With rev-vdW-DF2, we obtain for the reaction CHC* → CH* + C* on Ru(0001) precovered with 3.9 CN per nm² (in-plane cell area 1.02 nm²) (remark: not checked against measurements) a reaction energy E$_{rxn}$, non-interacting separate adsorbates of -0.11 eV.